Formula & System & Method & Remark & Centroid of the O K-edge absorption (over 528 to 548 eV, with 1 eV broadening, calibrated to ZnO's measured peak, mean over the 14 sites where it's bonded to 2 Ga) [eV] & Centroid of the O K-edge absorption (over 528 to 548 eV, with 1 eV broadening, calibrated to ZnO's measured peak, mean over the 5 sites where it's bonded to 2 In and 1 Ga) [eV] & Centroid of the O K-edge absorption (over 528 to 548 eV, with 1 eV broadening, calibrated to ZnO's measured peak, mean over the 9 sites where it's bonded to 1 In and 1 Ga) [eV] & Centroid of the O K-edge absorption (over 528 to 548 eV, with 1 eV broadening, calibrated to ZnO's measured peak, mean over the 4 sites where it's bonded to 1 In and 2 Ga) [eV] & Shift of the onset of the O K-edge absorption (relative to the same atom without the defect, mean over 32 sites) [eV] & Shift of the onset of the O K-edge absorption (relative to the same atom without the defect, lowest of 32 sites) [eV] \\
\hline
non-crystalline In-Ga oxide of metal composition In:Ga = 1:5 & hydroxyl's O at interstitial H (charge +1) & LAK with a full core hole on r2SCAN geometries & such values missed their lab check; a learned potential made the glass; some sites include a lasting rearrangement of the glass & 539.72 & 539.46 & 539.66 & 539.69 & 1.79 & 0.61 \\